First-principles data

HISS gives V_O + 2 F near the a-ZrO$_{2}$/a-SiO$_{2}$ interface (1.2 Å into the amorphous ZrO2 from interface 1) (remark: one site in one model; shallow levels aren't counted) a stable charge q between the valence and conduction band edges of a-ZrO$_{2}$ of 0.00 e.